Simulation summary

* the reaction WO2F* → WO2* + F* on Si-terminated tetragonal WSi2(112): optB88-vdW//rev-vdW-DF2 (remark: this method puts whole depositions too far uphill; the surface itself rearranges) reaction energy (each species adsorbed separately) -0.50 eV
* gas-phase dissociative ionization e⁻ + Se(NEtMe)(OH) → Se(NEtMe)⁺ + OH + 2 e⁻: PBE0-D3(BJ)//ωB97X-D3(BJ) (remark: not checked against measurements) thermochemical threshold energy at 0 K 10.13 eV
* a-SiO₂ with F at an areal density of 4.1 × 10¹⁴ cm⁻², etch step (*O)2SiF2 + HF(g) + H2O(g) → (*O)SiF3 + *OH + H2O(g) (HF breaking the Si-O back bond, with H2O as the proton's relay), Si site with initial bond lengths Si-F 1.56, 1.58 Å and Si-O 1.60, 1.61 Å, breaking the 1.61 Å bond, 1.45 nm² cell: r2SCAN+rVV10 (remark: one patch of a glass that a learned potential made; one site of one small amorphous model; the surface is metastable, as it has a lower form) length of the new Si-F bond in the product 1.57 Å, length of the new O-H bond in the product 0.96 Å
* CO adsorbed on bare Ta(110), coverage 0.81 per nm², intact: vdW-DF2 shortest bond from adsorbate C to surface Ta 2.06 Å
* gaseous NiClBr⁺, cation of: bromochloronickel: ωB97M-V//ωB97X-D3(BJ) (remark: a ground state's spin is unsure) ground-state spin multiplicity 4
* Σ33 symmetric tilt boundary with boundary plane (225) and tilt axis [1-10] in CsCl-structured NiAl: r²SCAN (remark: not checked against measurements; a lower structure may exist; may depend on the cell's size) work of separation 3.58 J/m²
* reaction Mo(N(CH3)2)4* + O* → Mo(CH3NCH2)(N(CH3)2)3* + OH* on Mo(111): harmonic transition-state theory on RPBE//rev-vdW-DF2 log10 of the forward rate constant in s⁻¹ (200 °C, per site at unit coverages) 6.7, log10 of the forward rate constant in s⁻¹ (300 °C, per site at unit coverages) 7.8, log10 of the forward rate constant in s⁻¹ (400 °C, per site at unit coverages) 8.5, log10 of the backward rate constant in s⁻¹ (300 °C, per site at unit coverages) 4.7
* an isolated pair of neutral Kr and Ag atoms, lowest electronic state found, positive if the Ag end is positive: scalar-relativistic r2SCAN dipole moment (0.3 Å apart) 4.98 D, dipole moment (0.35 Å apart) 1.95 D, dipole moment (0.4 Å apart) 0.92 D, dipole moment (0.45 Å apart) 1.08 D, dipole moment (0.5 Å apart) 1.34 D, dipole moment (0.6 Å apart) -0.05 D
* wurtzite Al₀.₇₅Sc₀.₂₅N with oxygen substituted on 12.5% of anion sites and a compensating cation-vacancy concentration of 4.17% of cation sites, fully relaxed, single Al₃₄Sc₁₂N₄₂O₆ SQS: r2SCAN+rVV10 static permittivity perpendicular to c (at fixed strain) 8.72, static permittivity along c (at fixed strain) 11.62
* reaction NbCp(CO)4(g) + 11/3 SiH2I2(g) → NbSi2(s) + 5/3 SiI4(g) + 5/3 CH3CCH(g) + 4 CO(g) + 5/2 H2(g) + 2/3 HI(g): ωB97M(2) with measured sublimation enthalpies and rev-vdW-DF2's formation energy of the solid (remark: the same calculation in ωB97M-V missed its lab check) reaction enthalpy at 298 K 2.87 eV
* COS adsorption complex on an isolated two-dimensional MoS₂ single layer, not dissociated, surface concentration 0.72E14 cm-2: HSE06-D3//r2SCAN+rVV10 (remark: not checked against measurements) adsorption energy (negative if bound) -0.33 eV
* (001)-oriented SrRuO₃/P4mm-BaTiO₃/SrRuO₃ heterostructure with SrO-terminated electrodes under short-circuit boundary conditions, 17 cation planes thick, ending in TiO2, cubic perovskite SrRuO3 strained to fit the film, abrupt single-domain model, with Hf in place of all the outermost cations at its top interface: RPBE on r2SCAN+rVV10 geometries (remark: not checked against measurements; a band edge may be pinned at the Fermi level; such voltages were far off in lab checks, mostly with the wrong sign) built-in voltage (top electron barrier minus bottom, at zero displacement field) -0.07 V
* 180° domain wall on the (11-20) plane in wurtzite AlN, armchair inversion domain boundary, +5% biaxial strain perpendicular to the c axis: r2SCAN+rVV10 (remark: not checked against measurements) wall energy 225.8 mJ/m², barrier for the whole wall to move one step 171.4 mJ/m², field that removes the barrier for the whole wall to move at 0 K 17 MV/cm, change in polarization across the wall 222.1 μC/cm²
* the gas-phase reaction MnBr3 → MnBr2 + Br: PBE0-D3(BJ) bond dissociation enthalpy at 298 K 121.5 kJ/mol, reaction entropy at 298 K and 1 bar 105 J/(mol K)
* rutile TiO2, (110) film clamped to the lattice of IrO2, space group Cmm2: PBEsol (remark: not checked against measurements) lowest zone-center optical phonon (24-atom cell, no LO-TO splitting) 62 cm-1, highest zone-center optical phonon (24-atom cell, no LO-TO splitting) 844 cm-1
* gaseous BCl2(NHtBu), name: (tert-butylamino)dichloroborane: B2GP-PLYP-D3(BJ)//ωB97X-D3(BJ) vertical ionization energy 9.83 eV